Calculated properties

Crystal  Case  Theory  Remark  ²⁷Al principal hyperfine constant A_ii (smallest in magnitude) [MHz]  ²⁷Al principal hyperfine constant A_ii (middle in magnitude) [MHz]  Largest-magnitude principal value of the ²⁷Al hyperfine tensor [MHz]
sapphire (Al₂O₃)  Fe at the Al position, charge 0, spin 5/2, about C3 symmetry, nucleus: Al with 6 O at 1.85 to 1.97 Å, 3.56 Å from the atom with the most spin, mean of 3 alike  HSE06  the isotropic part lacks core polarization  0.25  0.41  1.79